Simulation summary

Task: estimate the RPBE ΔSCF on r2SCAN+rVV10 geometries result for a Si atom (in SiH; bonded to H, and to 3 Ir of the surface) of reacted SiH2 (split into SiH (on Ir) and H (on Ir)) on bare Ir(111) (coverage 0.98 per nm²) (remark: its lab check passed, but had no case like this; other products may be lower).
Answer: Si 2p3/2 XPS peak position on a Fermi-referenced binding-energy scale calibrated with one measured line 99.52 eV

Q: What does ωB97M-V//ωB97X-D3(BJ) give for the gas-phase dissociative ionization e⁻ + SiEt(OMe)2 → Si(OMe)2 + C2H5⁺ + 2 e⁻ (remark: not checked against measurements)?
A: The thermodynamic energy threshold E_thr at 0 K is 9.37 eV.

Task: estimate the LAK on r2SCAN geometries result for an O atom (bonded to 2 Ga and 1 Zn; 2.45 Å from the defect) at an O vacancy holding two H (charge +2; as one H on metal and a hydroxyl; the missing O was bonded to 1 In and 2 Ga; nearest metals Ga at 2.0 Å, In at 2.0 Å, Ga at 2.5 Å, Zn at 3.5 Å and Ga at 3.5 Å) in amorphous In-Ga-Zn oxide (In:Ga:Zn = 2:3:1) (remark: such values missed their lab check; a learned potential made the glass).
Answer: ¹⁷O quadrupolar coupling constant C_Q 4.84 MHz

Q: What does PBEsol with a finer k-mesh on r2SCAN+rVV10 geometries give for a ferroelectric o-phase (Pca21) Hf₀.₅Zr₀.₅O₂ (001) layer between two grounded O-terminated RuO₂ (100) contacts (8 cation planes thick, ordered alloy, rutile RuO2 strained to fit the film, abrupt single-domain model, polarization counted from cubic fluorite, polarized from bottom to top, with one O vacancy in the outermost layer at the bottom interface, one per 79 Å², neutral cell) (remark: not checked against measurements; an energy is sensitive to spin; the film became distorted at an interface)?
A: The uncorrected E_vac relative to O₂ at 0 K is 1.88 eV.

Q: What does one-shot HSE06 on r2SCAN+rVV10 orbitals and geometries give for a free-standing (001) slab of polar orthorhombic (Pca21) ZrO₂ with 6 cation layers (polar axis c, in-plane lattice relaxed, with areas as cut, bare, faces named by its polarization as cut) (remark: not checked against measurements; the film left that phase as it relaxed, and what it became depends on the search; the k-mesh can miss a band edge)?
A: The IP of the P+ surface is 9.05 eV, the ionization energy of the negative polar surface is 9.04 eV, the electron affinity E_vac − E_C on the side with positive bound polarization charge is 3.18 eV, the electron affinity E_vac − E_C on the side with negative bound polarization charge is 3.18 eV and the theoretical VBM–CBM gap (counting any surface states) is 5.86 eV.

Q: What does r2SCAN give for an In atom (bonded to 5 O and 1 H; to 5 O without the defect; 1.99 Å from the defect) at an O vacancy holding two H (charge +2; as one H on metal and a hydroxyl; the missing O was bonded to 3 In; nearest metals In at 1.8 Å, In at 2.5 Å, In at 2.7 Å, Zn at 3.3 Å and In at 3.5 Å) in In-Ga-Zn oxide (amorphous, 3:1:1 metal atomic ratio) (remark: not checked against measurements; a learned potential made the glass; without the cell's charged background, about 0.2 eV higher per unit of positive charge; with the core hole its sign may differ)?
A: The In 1s binding energy shift in the initial-state approximation, relative to the In mean in the pristine film is 0.12 eV and the initial-state In 1s core-level shift (CLS) from the same atom's binding energy in the pristine structure is 0.02 eV.

Task: estimate the PBE0-D3(BJ)/SMD//B3LYP-D4 result for the aqueous oxidation of the Si-Si bond of SiH2-SiH2 in the ring SiH2(SiH2)5 (a cluster model of amorphous silicon) by HO2⁻ (3 further explicit waters, etchant at 1 mol/L, multistep oxidation) (remark: this method missed its lab check).
Answer: G_rel of the reactant complex (RC) at 25 °C, with the infinitely separated reactants set to zero 35.5 kJ mol⁻¹, relative Gibbs energy of TS1 (Si-O formation, 25 °C, separated reactants taken as zero) 38.2 kJ mol⁻¹, Gibbs free energy of the intermediate (adduct) relative to the separated reactants at 25 °C 18.3 kJ mol⁻¹, free energy of the second transition state (Si–O bond forming, Si–Si and O–O bonds breaking, hydrogen transfer) with respect to the isolated reactants at 25 °C 43.6 kJ mol⁻¹ and ΔG_PC relative to isolated reactants (T = 25 °C) -458.6 kJ mol⁻¹

Q: What does HSE06 on r2SCAN geometries give for a Zn atom (bonded to 4 O; 3.06 Å from the defect) at an O vacancy holding one H (charge -1; as H on metal; the missing O was bonded to 1 Ga and 3 Zn; nearest metals Zn at 2.0 Å, Ga at 2.0 Å, In at 2.1 Å, Zn at 2.8 Å and Ga at 2.9 Å) in amorphous InGaZnO4 (cooled at 3 K/ps) (remark: such values missed their lab check; a learned potential made the glass; metals trap two of the electrons, and in HSE06 such forms are almost never as stable as charge +1)?
A: The ⁶⁷Zn C_Q is 17.2 MHz.